Formula, Space group, Method, Result
CuPt6La2B, R-3m, r2SCAN meta-GGA, quadrupole coupling size (Cu) 34.5 MHz; highest NQR line (Cu) 17.2 MHz; field gradient Vzz (B) -0.30 ×10²¹ V/m²; field gradient's asymmetry (B) 0.00; quadrupole coupling size (B) 0.291 MHz; highest NQR line (B) 0.146 MHz
SrRb2GeBr6, P21/c, r2SCAN+rVV10, quadrupole coupling size (Sr) 5.65 MHz; highest NQR line (Sr) 0.929 MHz; field gradient Vzz (Ge) 0.66 ×10²¹ V/m²; field gradient's asymmetry (Ge) 0.17; quadrupole coupling size (Ge) 3.11 MHz; highest NQR line (Ge) 0.517 MHz
C7H8IN, P212121, r2SCAN+rVV10, quadrupole coupling size (I) 1724 MHz; highest NQR line (I) 517 MHz
CuNa4KO2S, P4/mmm, r2SCAN meta-GGA, quadrupole coupling size (Na) 7.32 MHz; highest NQR line (Na) 3.67 MHz; field gradient Vzz (Cu) -9.51 ×10²¹ V/m²; field gradient's asymmetry (Cu) 0.00; quadrupole coupling size (Cu) 50.6 MHz; highest NQR line (Cu) 25.3 MHz
CaB2O6H4, C2/c, r2SCAN meta-GGA, quadrupole coupling size (B) 0.356 MHz; highest NQR line (B) 0.190 MHz
C6H4BO2Br, C2/c, r2SCAN+rVV10, quadrupole coupling size (O) 7.98 MHz; highest NQR line (O) 2.39 MHz; field gradient Vzz (Br) 48.4 ×10²¹ V/m²; field gradient's asymmetry (Br) 0.21; quadrupole coupling size (Br) 361 MHz; highest NQR line (Br) 182 MHz
Ga4Zn3Sr2Ge, P-4m2, r2SCAN meta-GGA, quadrupole coupling size (Ge) 35.9 MHz; highest NQR line (Ge) 5.99 MHz
TiNaRb2OF5, I4mm, r2SCAN meta-GGA, quadrupole coupling size (Na) 1.23 MHz; highest NQR line (Na) 0.617 MHz; field gradient Vzz (Ti) -7.05 ×10²¹ V/m²; field gradient's asymmetry (Ti) 0.00; quadrupole coupling size (Ti) 42.1 MHz; highest NQR line (Ti) 9.02 MHz